First-principles data

With PBEsol, we obtain for Cs2HgCl4 (space group P21) (+1.6% biaxial strain in the (010) plane, other dimensions held) a mean nearest-neighbour (NN) spacing of 2.776 Å, a distance from cesium to the closest atom in its first coordination shell of 3.420 Å and a d_max from Cs to its first coordination shell of 4.373 Å.